Computed values

We ran DFT-r2SCAN on Ti3Nb3GeSi2 (space group P-62m) and found that its reflectance dip wavelength is 440 nm and its reflectance at the dip is 41 %.